Q: What does r2SCAN, for its lowest face give for ZrTiPd (P4/nmm)?
A: The surface energy is 1.74 J/m² and the work function is 4.01 eV.

In experiments on TaN (phase not stated), the work function is 4.3 eV (film, approximate, gate metal).
Task: estimate the r2SCAN, for its lowest face result for epsilon-TaN (P-62m).
Answer: surface energy 2.58 J/m² and work function 4.01 eV

Q: What does r2SCAN, for its lowest face give for Nb7B4C4 (Immm)?
A: The surface energy is 1.54 J/m² and the work function is 3.15 eV.

Q: What does r2SCAN, for its lowest face give for triclinic CaGe2O5?
A: The surface energy is 0.68 J/m² and the ionisation energy of the face is 6.89 eV.

Task: estimate the r2SCAN, for its lowest face result for Sc4SnN3 (P6_3/mmc).
Answer: surface energy 1.45 J/m² and work function 2.95 eV

Task: estimate the r2SCAN, for its lowest face result for SmPd3S4 (Pm-3n).
Answer: surface energy 0.80 J/m² and work function 5.06 eV

Task: estimate the r2SCAN, for its lowest face result for Ta2W3Mo4 (P-3m1).
Answer: surface energy 3.20 J/m² and work function 4.66 eV

Task: estimate the r2SCAN+rVV10, for its lowest face result for Ti4TaN4 (I4/m).
Answer: surface energy 1.95 J/m² and work function 3.02 eV

Task: estimate the r2SCAN, for its lowest face result for Zr2Ru (P4/mmm).
Answer: surface energy 1.69 J/m² and work function 3.75 eV

Q: What does r2SCAN, for its lowest face give for Sc5S2 (C2/c)?
A: The surface energy is 1.11 J/m² and the work function is 3.52 eV.

Q: What does r2SCAN, for its lowest face give for 211 MAX phase Zr2AlC?
A: The surface energy is 1.72 J/m² and the work function is 3.39 eV.

Task: estimate the r2SCAN+rVV10, for its lowest face result for Mg3HgSe4 (P-43m).
Answer: surface energy 0.55 J/m²